DFT results

Li4SnS4 (I41) | r²SCAN | magnetization M: 0.00 Bohr magnetons per atom
LuZrCo2Si6 (Cmcm), no spin | r²SCAN | ρ: 6.04 g/cm³ | cohesion energy: 5.35 eV per atom | Fermi-level density of states: 0.347 per eV per atom